MACE-MPA-0 (machine-learned potential) run on Sn3SiSe6O2 (#21) (remark: doubtful: the cell and its end members may not have kept one structure) finished: ΔE_mix vs. C222 Sn3SiO8 and C222 Sn3SiSe8 = 100.8 meV per atom